{"formula": "ordered Sn0.5Si0.5O2", "sg": "P2", "case": "-4.5% uniaxial strain along [010]", "xc": "PBEsol", "strain-induced change in total energy [meV per atom]": 2.931, "longitudinal stress in uniaxial tension (+) or compression (−) [GPa]": -1.267}
{"formula": "ordered W0.5Mo0.5Se2", "sg": "P-6m2", "case": "+1.5% biaxial strain in the (0001) plane", "xc": "PET-OMat-S+D3(BJ) (machine-learned potential)", "strain-induced change in total energy [meV per atom]": 5.875, "average of the two in-plane principal stresses (tension taken as positive) [GPa]": 3.115}
{"formula": "molybdenum dioxide", "case": "two-dimensional crystal, +1% biaxial strain in its plane", "xc": "PBE", "electron affinity [eV]": 5.83}
{"formula": "copper aluminium diselenide", "sg": "Amm2", "xc": "rev-vdW-DF2", "density of electronic states g(E) within roughly 0.2 eV on either side of the Fermi level [states/eV per atom]": 0.197, "⟨vF⟩ [10⁵ m/s]": 8.422}